Simulation summary

Compound; Symmetry; Case; Theory; Remark; Result
CH₃CH₂I* dissociation to C₂H₅* + I* on CH₂CHCHCH₂/Mo(110) with 1.8 CH₂CHCHCH₂ species/nm²; -; 1.12 nm² cell; RPBE//rev-vdW-DF2; "not checked against measurements; the layer has a lower arrangement that the search missed"; reaction energy (each species adsorbed separately) -1.64 eV
entrance-channel complex of the gas-phase Ru(CH₃)₂Cl₂ + Al(CH₃)₃ → Ru(CH₃)₃Cl + Al(CH₃)₂Cl exchange reaction; -; triplet; ωB97X-D3(BJ); -; net spin population on the first reactant's atoms 1.90
GaN(0001), with NH2 on three in four of the top Ga atoms and NH3 on the rest; -; etch step *Ga + *NH2 + HF(g) + HF(g) → *Ga-F + HF(g) + NH3(g) (HF turning NH2 into NH3, with a second HF as the proton's relay), 1.05 nm² cell; RPBE//r²SCAN+rVV10; "not checked against measurements; a barrierless path may exist; a higher saddle may lie on the way; the polar slab has an unscreened field; the saddle covers only a later part of the step; the saddle covers only part of the step"; reverse barrier (from the adsorbed products) 0.04 eV
zinc blende ZnTe; -; H interstitial, charge +1, C3v symmetry; r²SCAN; -; "bond length H-Te (at the defect, 64-site cell, one k-point) 1.681 Å; net spin moment 0 μB"
a Si dangling bond (backed by three Si) near the interface of HfSiO4 on Si(001); -; 0.5 Å into the Si from interface 2, the lower (001) face of Si against HfSiO4, total charge 0, reaction: Si• + H2O → Si-OH + H; r²SCAN+rVV10; "one path at one site in one model; the released atom ends up bonded, not free; an end point may not be fully relaxed; the path dips below its end; not checked against measurements"; energy of the final state relative to the neutral dangling bond alone and H2O in the gas -0.66 eV
amorphous mixed oxide of indium, gallium and zinc in the atomic proportions 3:1:1; -; "O atom (bonded to 3 In and 1 Ga; 3.54 Å from the defect) at an O vacancy holding one H (charge +1; as H on metal; the missing O was bonded to 4 In; nearest metals In at 2.1 Å, In at 2.2 Å, In at 2.6 Å, In at 2.6 Å and In at 3.7 Å)"; LAK on r²SCAN geometries; "such values missed their lab check; a learned potential made the glass"; quadrupole coupling C_Q of ¹⁷O 2.43 MHz
amorphous SiO2 with 2.1 OSiMe3 and 2.1 OH per nm²; -; etch step (*O)3Si(OH) + HF(g) + H2O(g) → (*O)2SiF(OH) + *OH + H2O(g) (HF breaking the Si-O back bond, with H2O as the proton's relay), at the Si that starts bonded to O at 1.60, O at 1.61, O at 1.62 and O at 1.65 Å, whose 1.61 Å bond breaks, 1.45 nm² cell; r²SCAN+rVV10; "not checked against measurements; a better way to the gas may need less; one patch of a glass that a learned potential made; one site of one small amorphous model; the product is barely a minimum"; desorption energy of the gaseous product 0.45 eV
iodine-doped 2H-MoTe₂ (P63/mmc) at a doping concentration of 1.6×10²¹ cm⁻³ (6.25% of Te sites); -; bulk layered crystal, periodic array of neutral dopants, at the undoped r2SCAN+rVV10 lattice, site symmetry 3m, no spin-orbit coupling; LAK on r²SCAN+rVV10 geometries; "not checked against measurements; another form is close in energy, and other methods may prefer it; its carriers are neither clearly free nor bound"; "energy of the conduction valley at K relative to the band edge (undoped host) 0.171 eV; depth of the valence valley at K below the valence band edge (undoped host) 0.025 eV; change on doping in the depth of the valence valley at K below the valence band edge -0.141 eV"
Ir(111) with a quarter monolayer of O adsorbed at fcc hollows in a (2×2) pattern; -; "Ru atom (in C7H9Ru; bonded to 5 C, and to O and 3 Ir of the surface) of the adsorbed product of the step Ru(EtCp)2 → Ru(EtCp)* + EtCp*, coverage 0.98 per nm²"; r²SCAN+rVV10; the product may have lower forms; "shortest bond length Ru-C 2.18 Å; longest bond length Ru-C 2.21 Å; bond length Ru-O (to the surface) 2.01 Å; shortest bond length Ru-Ir (to the surface) 2.58 Å; longest bond length Ru-Ir (to the surface) 2.63 Å; height above the adsorbate-free surface's top heavy atom 0.8 Å"
reaction AlH(Cp)* → AlH* + (Cp)* on Al/Cu-terminated θ-CuAl2(101); -; -; rev-vdW-DF2; DFT didn't follow the whole path; "Al-C distance in the transition state (breaking bond) 2.44 Å; magnitude of the transition state's imaginary frequency (rigid slab) 85 cm-1; net Bader charge on the adsorbate in the transition state -0.59 e; zero-point correction to the forward barrier -0.05 eV"
m-ZrO₂; -; Ru dopant on a Zr site, charge -1, spin 1/2, about C1 symmetry, nucleus: Zr with 7 O at 2.05 to 2.29 Å, 3.33 Å from the atom with the most spin; PBEsol on HSE06 geometries; not checked against measurements; quadrupole coupling eQVzz/h of ⁹¹Zr -26.2 MHz
reaction Rh(EtCp)(cod)* → Rh(cyclo[CCH2CH2CHCHCH2CH2CH])(EtCp)* + H* on Rh(211) precovered with 7.9 NH per nm²; -; 1.78 nm² cell, cod: 1,5-cyclooctadiene; r²SCAN+rVV10//rev-vdW-DF2; "the same calculation in rev-vdW-DF2 missed its lab check on clean surfaces' barriers; the slab's lower magnetic state isn't used; it binds differently on the clean surface"; energy of the transition state less that on the clean surface, both relative to the gas 2.77 eV
amorphous mixed oxide of indium, gallium and zinc in the atomic proportions 1:2:1; -; "O atom (of a hydroxyl; neighbours Ga at 1.95 Å (which has 5 O), Zn at 1.97 Å (4 O); H at 0.990 Å; 0.99 Å from the defect) at interstitial H (charge +1; as a hydroxyl; nearest metals Zn at 2.2 Å, Zn at 2.6 Å, Ga at 2.7 Å, Ga at 2.8 Å and In at 2.9 Å)"; LAK ΔSCF on r²SCAN geometries; "a learned potential made the glass; without the cell's charged background, about 0.2 eV higher per unit of positive charge"; core-level O 1s binding-energy shift (relative to its element's mean in the defect-free film) 1.21 eV
clean InP(110); -; "C atom (in CH3; bonded to 3 H, and to In of the surface) of the adsorbed product of the step AlMe3 → AlMe2* + Me*, coverage 0.68 per nm²"; PBEsol ΔSCF on r²SCAN+rVV10 geometries; "not checked against measurements; the product may have lower forms"; core-level C 1s binding-energy shift (relative to C bonded to 3 H and Al in gaseous AlMe3) -1.59 eV
bare tetragonal SrTiO3(001), TiO2-ended; -; ordered monolayer of the alcohol C4H10O (R-OH → RO* + H*, R = butyl, H* on a surface anion), 4.95 molecules per nm², 3 per cell; rev-vdW-DF2; "this kind of calculation missed its lab check; such changes were mostly too negative; protons moved, so the layer isn't quite the equation's product"; change in work function on coating (the step in the vacuum level, with no band bending) -1.27 eV
wurtzite GaN with Ca on 8.33% of the cation sites and Ti on 8.33% of the cation sites; -; (0001) film at +2% biaxial strain, one quasi-random Ga40Ca4Ti4N48 cell, lowest unconstrained path found for polarization reversal in 48 formula units; r²SCAN; not checked against measurements; switching barrier 79.0 meV per formula unit
gas-phase protolysis MoH2(EtCp)2 + HI → MoH2(EtCp)I + EtCpH; -; EtCpH: 1-ethylcyclopentadiene; PW6B95-D3(BJ)//ωB97X-D3(BJ); the same calculation in ωB97M-V missed its lab check on transition metals' reaction enthalpies; reaction enthalpy at 298 K 130.2 kJ/mol
a-In-Ga-O (cation ratio In:Ga = 2:1); -; O atom (neighbours Ga at 1.91 Å (which has 4 O), Ga at 1.98 Å (5 O), In at 2.28 Å (6 O), In at 2.32 Å (6 O)), defect-free, quenched sample 7; r²SCAN ΔSCF; "not checked against measurements; a learned potential made the glass"; core-level O 1s binding-energy shift (relative to its element's mean in the defect-free film) 0.76 eV
WF₆(a) → WF₅(a) + F(a) on Si-terminated t-WSi₂(112) predosed to a coverage of 7.2 H atoms/nm²; -; 1.24 nm² cell; optB88-vdW//rev-vdW-DF2; "the same calculation in rev-vdW-DF2 missed its lab check on clean surfaces' barriers; the layer rearranges into a higher form than its reference, and a lower one may exist; only an estimate, as no saddle converged"; activation barrier from the adsorbed reactant 0.42 eV
a-Ga-Zn-O (cation ratio Ga:Zn = 1:1); -; "Ga atom (bonded to 4 O; 3.68 Å from the defect) at interstitial H (charge -1; as H on metal; nearest metals Zn at 1.7 Å, Zn at 1.7 Å, Zn at 2.8 Å, Zn at 3.1 Å and Ga at 3.2 Å)"; r²SCAN; "such values missed their lab check; a learned potential made the glass; usually not the lowest form at this charge"; "quadrupole coupling C_Q of ⁷¹Ga 16.5 MHz; field-gradient asymmetry η 0.73"
HfSiO4; I41/amd; interstitial Ni; r²SCAN with HSE06 band edges; "a lower state may be missing; such peaks were too low in GaN"; emission peak if radiative (electron capture at charge +2) 2.38 eV
reaction Cu(hfac)(vtms)(g) + 11/2 H2O2(g) → Cu(s) + vtms(g) + 5 CO2(g) + 3 H2O(g) + 6 HF(g); -; hfac: hexafluoroacetylacetonate, vtms: vinyltrimethylsilane, SiC5H12; optB88-vdW//rev-vdW-DF2; this method missed its lab check, putting depositions too far uphill; "electronic reaction energy -18.78 eV; reaction free energy with each gas at 1 bar (200 °C) -24.97 eV; reaction free energy with each gas at 1 bar (300 °C) -26.17 eV; reaction free energy with each gas at 1 bar (400 °C) -27.37 eV"
ZrSiO4; I41/amd; N on O's site next to a vacancy of O, in its lowest form at each charge; DD-r²SCAN; "the spin is unsure; the pair may not be bound; its two charges lie on unlike sites or axes; not checked against measurements"; "transition level above valence band (-1/-3) 7.12 eV; pressure coefficient of the transition level's height above the valence band (-1/-3) 21 meV/GPa; pressure coefficient of the transition level's depth below the conduction band (-1/-3) 6 meV/GPa"
a-In-Zn-O (cation ratio In:Zn = 1:5); -; "O atom (bonded to 5 Zn; 3.63 Å from the defect) at interstitial H (charge +1; as a hydroxyl; nearest metals Zn at 2.3 Å, Zn at 2.4 Å, Zn at 2.6 Å, Zn at 2.7 Å and Zn at 2.8 Å)"; r²SCAN; "such values missed their lab check; a learned potential made the glass; includes a lasting rearrangement of the glass"; "quadrupole coupling C_Q of ¹⁷O 2.05 MHz; field-gradient asymmetry η 0.87"
bare Co(0001) slab; -; O atom (bonded to S) of intact adsorbed MeSO3H, coverage 1.19 per nm²; PBEsol ΔSCF on r²SCAN+rVV10 geometries; "not checked against measurements; at best metastable, as a reacted form is lower"; core-level O 1s binding-energy shift (relative to O bonded to S in gaseous MeSO3H, after adding the adsorbate-free surface's work function) -1.17 eV
alpha-WB; I41/amd; (110) top surface, current in that plane and perpendicular to [1-10], single crystal with fully diffuse surfaces; r²SCAN + a Boltzmann size-effect model; "not checked against measurements; its bulk resistivity comes from a calculation that missed its lab check"; "thin-film resistivity at 295 K (5 nm thick) 32.7 μΩ cm; thin-film resistivity at 295 K (10 nm thick) 25.8 μΩ cm; thin-film resistivity at 295 K (20 nm thick) 22.1 μΩ cm"
bare wurtzite ZnO(10-10); -; ordered monolayer of the sulfonic acid C18H38O3S (R-SO3H → RSO3* + H*, R = octadecyl, H* on a surface anion), 3.98 molecules per nm², 2 per cell; r²SCAN+rVV10 on rev-vdW-DF2 geometries; "this kind of calculation missed its lab check; such changes were mostly too negative"; change in work function on coating (the step in the vacuum level, with no band bending) -0.03 eV
metal–insulator–metal stack (P42/nmc Hf₀.₅Zr₀.₅O₂ (100) film, TaN (111) electrodes with Ta termination, short-circuited); -; 8 cation planes thick, ordered alloy, clamped to the polar phase's lattice, pseudocubic indices, fourfold axis in the plane along the polar phase's long axis, rock-salt TaN strained to fit the film, abrupt single-domain model; r²SCAN+rVV10; not checked against measurements; "lower principal strain of the electrode to fit the film (positive if tensile) -2.6 %; higher principal strain of the electrode to fit the film (positive if tensile) -2.4 %"
ordered Mg₀.₅Zn₀.₅Se; P-4m2; Co interstitial, an ordered alloy, in the growth that favours it most, with chemical potentials relative to the elements of 0 eV for Co; r²SCAN+rVV10 with HSE06 band edges; "a lower state may be missing; not checked against measurements"; "formation energy with Fermi level at valence band top (charge +2) -0.67 eV; formation energy with Fermi level at valence band top (charge +1) 0.23 eV; formation energy with Fermi level at valence band top (charge 0) 2.92 eV; formation energy with Fermi level at valence band top (charge -1) 6.17 eV; formation energy with Fermi level at valence band top (charge -2) 9.71 eV; formation energy with Fermi level in mid gap 1.70 eV"
gas-phase reaction [GaMe2(OAc)]2 → 2 GaMe2(OAc); -; -; ωB97M-V//PBE0-D3(BJ); not checked against measurements; "Gibbs energy of reaction at 298 K and 1 bar 26 kJ/mol; Gibbs energy of reaction at 500 K and 1 bar -12 kJ/mol; Gibbs energy of reaction at 700 K and 1 bar -50 kJ/mol"
wurtzite AlN; P63mc; Ca on Al's site next to Zr on Al's site, charge -1, spin 1/2, about Cs symmetry, nucleus: Al with 4 N at 1.84 to 1.90 Å, 3.21 Å from the atom with the most spin, mean of 2 alike; DD-PBE0 on HSE06 geometries; the isotropic part lacks core polarization; "isotropic ²⁷Al hyperfine coupling a 35.7 MHz; axial ²⁷Al hyperfine coupling b (A∥ = a + 2b) 1.97 MHz"
monoclinic HfO2; P21/c; La on Hf's site next to Zr on Hf's site, charge +1, spin 1, about C1 symmetry, nucleus: O with 1 Zr at 2.09 Å, 2 Hf at 2.11 to 2.25 Å and 1 O at 2.29 Å, 2.29 Å from the atom with the most spin; r²SCAN on HSE06 geometries; in a test radical the isotropic part was over 25% off the all-electron value; "isotropic ¹⁷O hyperfine coupling a -34.4 MHz; axial ¹⁷O hyperfine coupling b (A∥ = a + 2b) -32.5 MHz"